Computed values

With GGA-PBEsol, we obtain for a 2D sheet of Mo2S3Se (ε_biax = +0.5% in plane) (remark: doubtful) an IP of 6.0 eV. With HSE06@PBE, we obtain for a 2D sheet of Ge4SSeTe2 (ε_biax = +1.6% in plane) an IP of 4.8 eV. Calculations on a 2D sheet of GeSb2Te4 (ε_biax = +3% in plane) with WC (remark: doubtful) yield an IP of 4.9 eV. With optB86b-vdW, we obtain for a sheet of SnPtS2Te2 (remark: doubtful) an IP of 4.5 eV. With r²SCAN, we obtain for a sheet of HgCl2 (on the lattice of CdCl2) an IP of 8.0 eV. With GGA-PBE, we obtain for a 2D sheet of Bi2MgSe4 (using the MgIn2Se4 cell parameters) an IP of 4.7 eV. Calculations on a 2D sheet of W2Se3S with LDA (remark: doubtful) yield an IP of 5.6 eV. With AM05, we obtain for a 2D sheet of MoHg2O4 an IP of 6.5 eV. Calculations on a sheet of As2Se3 (+2.4% uniaxial strain in its plane, at right angles to a shortest lattice vector) with r²SCAN yield an IP of 5.3 eV. Calculations on a sheet of Bi5SbS9 with GGA-PBEsol yield an IP of 6.1 eV. Calculations on a 2D sheet of InS with PBE+D4 yield an IP of 6.6 eV. With LDA, we obtain for a 2D sheet of GaSe (using the GaTe cell parameters) an IP of 5.6 eV. With GGA-PBE, we obtain for a 2D sheet of CdCl2 an IP of 8.1 eV. With r²SCAN+D3(BJ), we obtain for a 2D sheet of CaI2 an IP of 7.0 eV. With GGA-PBEsol, we obtain for a 2D sheet of Bi2Sb2Te3Se3 (ε_biax = +0.8% in plane) an IP of 5.4 eV. With HSE, we obtain for a 2D sheet of CdHgCl4 an IP of 8.5 eV.